{"formula": "fluorine-modified monoclinic HfO2(-111) (formerly bare, O substituted by 2 F, 0.8 per nm²)", "case": "recoil ejection of HfF2 from the surface, outward-normal kick to the whole HfF2 group incl. shared ligands, 5 Hf-O and 3 F-Hf bonds to the surface, Hf 1.23 Å below the highest atom, 1.31 nm² cell, 0 K, one trajectory, 21.24 eV recoil, departing fragment = kicked atoms plus ligands that stayed on them, minus any that broke away", "xc": "r2SCAN molecular dynamics", "total on-site magnetic moment of the departing fragment's atoms at 129.7 fs [μB]": 0.00, "total on-site magnetic moment of the departing fragment's atoms at 171.08 fs [μB]": 0.00, "total on-site magnetic moment of the departing fragment's atoms at 222.78 fs [μB]": 0.00}
{"formula": "reaction Mo((CH3)3CN)2(N(CH3)2)2(g) + 4 Si2Cl6(g) → MoSi2(s) + 6 SiCl4(g) + 2 CH3C(CH2)CH3(g) + 2 CH3NCH2(g) + 2 H2(g) + N2(g)", "xc": "ωB97M-V with measured sublimation enthalpies and rev-vdW-DF2's formation energy of the solid", "remark": "this method missed its lab check", "heat of reaction at 298 K (ΔH) [eV]": -0.57}
{"formula": "alpha-Al2O3", "sg": "No. 167", "case": "defect pair of a Cu interstitial and a La substitutional on Al, charge +3, spin 1, about C1 symmetry, nucleus: Al with 6 O at 1.80 to 1.98 Å and 1 Cu at 2.27 Å, 2.27 Å from the atom with the most spin", "xc": "PBEsol on HSE06 geometries", "e²qQ/h of ²⁷Al [MHz]": -1.31, "integrated spin magnetization in the atom's Voronoi volume [electrons]": -0.004}
{"formula": "GaN", "case": "defect pair of a N interstitial and an As substitutional on N, net spin moment: 0 μB for charge +3, 1 μB for charge +2", "xc": "r2SCAN", "remark": "it has rearranged away from the named sites; one charge is never the lowest (negative U); one vibration describes it poorly; such values missed their lab check", "mean number of phonons emitted (Huang–Rhys factor) on relaxing in charge state +3 from the charge +2 geometry": 50, "effective harmonic phonon energy of the q = +3 potential energy curve in the +3/+2 configuration coordinate diagram [meV]": 24, "effective harmonic phonon energy of the q = +2 potential energy curve in the +3/+2 configuration coordinate diagram [meV]": 16}
{"formula": "reaction Al(iPr-amd)(C2H5)* → Al(iPr-amd)* + C2H5* on Al/Cu-terminated θ-CuAl2(101)", "case": "iPr-amd: N,N'-diisopropylacetamidinate", "xc": "rev-vdW-DF2", "remark": "this method missed its lab check", "Ea from the adsorbed reactant [eV]": 0.86}
{"formula": "ordered Hf0.5Zr0.5O2", "sg": "No. 7", "case": "defect pair of an O monovacancy and a Sr substitutional on Hf, polar orthorhombic phase, Hf and Zr in alternate (001) planes, charge -1, spin 1/2, on the O site with 2 Hf and 1 Zr at a mean 2.11 Å, about C1 symmetry, nucleus: Zr with 7 O at 2.04 to 2.27 Å, 3.53 Å from the atom with the most spin", "xc": "HSE06", "remark": "the isotropic part lacks core polarization", "Zr-91 spin-dipolar hyperfine constant A_dip (A∥ = A_iso + 2A_dip) [MHz]": -0.69}
{"formula": "Ni solute at the Σ9 (221)[1-10] STGB in bcc Mo", "case": "Mo-site substitution, solute areal density 3.36 nm⁻²", "xc": "LAK + Landauer transport", "remark": "the same calculation in r2SCAN missed its lab check on pure metals' clean boundaries; may not be converged", "RA_doped − RA_clean [fΩ m²]": 0.073, "specific resistance [fΩ m²]": 1.02, "average reflection probability R [%]": 53.9, "Landauer conductance per unit area [×10¹⁵ S/m²]": 0.5298}
{"formula": "NH2NH adsorbed on Ru(0001) precovered with 11.8 F per nm²", "case": "1.02 nm² cell", "xc": "RPBE//rev-vdW-DF2", "remark": "the same calculation in rev-vdW-DF2 missed its lab check on clean surfaces", "formation energy relative to NH3(g) and H2(g) [eV]": 1.37, "ΔΔE_ads vs. clean surface (positive = weaker binding) [eV]": 0.28}
{"formula": "Ta2C", "sg": "No. 164", "case": "Rh substitutional on Ta, element-rich limits at μi = μi(pure element) or where a vacancy formation energy reaches zero, other compounds neglected", "xc": "r2SCAN", "remark": "not checked against measurements", "heat of solution of bulk rhodium at the Ta-rich limit [eV]": 2.02, "heat of solution of bulk rhodium at the C-rich limit [eV]": 0.93}
{"formula": "Sr-doped tetragonal (P42/nmc) ZrO2 with Sr on 6.25% of cation sites and compensating vacancies on 3.12% of O sites", "case": "-2% biaxial strain relative to the polar phase's (001) plane, lowest-energy orientation for this phase, one Zr30Sr2O62 SQS cell", "xc": "r2SCAN", "remark": "the same calculation in r2SCAN+rVV10 missed its lab check", "energy referenced to the polar Pca21 film [meV per formula unit]": -8.9}
{"formula": "gas-phase reaction Pt(CH3O)F5 + CH3OH → Pt(CH3O)2F4 + HF", "xc": "r2SCAN-D4//ωB97X-D3(BJ)", "remark": "the same calculation in ωB97M-V missed its lab check on transition metals' reaction enthalpies; a species has a lower, rearranged form; strong spin-orbit coupling is left out", "ΔHr(T = 298 K) [kJ mol⁻¹]": -106.1}
{"formula": "SiH2Cl2* → SiHCl2* + H* step on IrSi(011) with Si termination, axes b < a < c, and 10.2 F per nm² preadsorbed", "case": "periodic surface cell of 1.57 square nanometres", "xc": "harmonic transition-state theory on optB88-vdW//rev-vdW-DF2", "remark": "the same calculation in rev-vdW-DF2 missed its lab check on clean surfaces' barriers; the layer has a lower arrangement that the search missed; the surface itself rearranges; counts from the reactant's rearranged layer; the search may have missed a lower arrangement of the layer; may include a further rebuilding of the surface", "base-10 logarithm of the reaction probability per incident gas molecule at 300 °C, if not blocked by the layer": -7.6}
{"formula": "α-cristobalite SiO2(101) with 4.9 Q3 silanols (single Si-OH) per nm²", "case": "reaction O-Mn(C5H5)* + H2O + H2O → O-Mn(OH)* + CpH + H2O (co-reactant's ligand exchange; following O-H* + MnCp2 → O-Mn(C5H5)* + CpH; the grafted Mn is bonded to one O and one OH of the surface), 1.63 nm² simulation cell", "xc": "rev-vdW-DF2//r2SCAN+rVV10", "remark": "r2SCAN+rVV10 missed its lab check on barriers; a higher saddle may lie on the way; a second program differs on some of this step's energies; the reference surface isn't in its lowest form; the reference surface relaxed to a lower form", "energy barrier measured from the adsorbed state [eV]": 1.13, "apparent barrier referenced to separated reactants [eV]": -0.43, "energy barrier of the reverse surface reaction, from adsorbed products [eV]": 0.61, "max(Ej − Ei) over all states i and later states j of the reaction path, including the desorbed state [eV]": 1.63}
{"formula": "V_O near the GeO2/Ge(001) interface", "case": "2.1 Å into the amorphous GeO2 from interface 1, total charge 0, reaction: Ge-Ge + HF → Ge-F + H-Ge", "xc": "RPBE + transition-state theory with a kT/h prefactor", "remark": "one path at one site in one model; the reactants have a lower arrangement; not checked against measurements", "log10 of the ZPE-corrected forward rate constant in s⁻¹ at 125 °C": -9.2, "log10 of the ZPE-corrected forward rate constant in s⁻¹ at 400 °C": 0.1}
{"formula": "N-decorated O vacancy near the interface of amorphous HfO2 on amorphous In2O3", "case": "a-In2O3 side of interface 1, d = 6.5 Å", "xc": "HSE06", "remark": "one site in one model; the defect moves or rebonds away from this site; its depth differs with its charge", "largest Hirshfeld atomic magnetic moment, on N, in charge state +4 [μB]": 0.56}
{"formula": "Mo3Si", "sg": "No. 223", "case": "freestanding [110]-oriented nanowire, 0.87 nm in diameter,, 28-atom Mo21Si7 repeat unit", "xc": "r2SCAN", "density of states at the Fermi level [states/(eV atom)]": 0.352}